First-principles data

Pd3Cu3Sn2 (R-3m) / optB88-vdW (remark: doubtful: it includes the strain energy of another functional's geometry) / ΔH_f: -0.15 eV/atom
TiPtS₂Se₂ (Pm) / PBE+D3(BJ) / ΔH_f: -0.79 eV/atom
Sn2GeSi (R3m) / RPBE / ΔH_f: 0.18 eV/atom
Pt₂PdNiSi₄ (Pm) / GGA-PBE / ΔH_f: -0.59 eV/atom
B2 cobalt aluminide / GGA-PBE / ΔH_f: -0.52 eV/atom; vs lab value: formation enthalpy = -26.4 kcal/mol (CsCl type)
PtNi2RuAl2 (P4mm) / WC (remark: doubtful: it includes the strain energy of another functional's geometry) / ΔH_f: -0.41 eV/atom
Ti₂W₃ (C2/m) / GGA-PBEsol / ΔH_f: -0.06 eV/atom
Fe₃TlSe₃ (P6₃/m) / GGA-PBE / ΔH_f: -0.29 eV/atom
Sc₂Pd₂Pb (P4/mbm) / GGA-PBEsol / ΔH_f: -0.78 eV/atom
Ga₂Hf₃C₄P (R3m) / GGA-PBE (remark: doubtful: it includes the strain energy of another functional's geometry) / ΔH_f: -0.18 eV/atom
Li₂CaTa₂O₇ (I4/mmm) / GGA-PBEsol / ΔH_f: -2.86 eV/atom
AuSn3 (P4/mmm) / rSCAN (remark: doubtful: it includes the strain energy of another functional's geometry) / ΔH_f: 0.17 eV/atom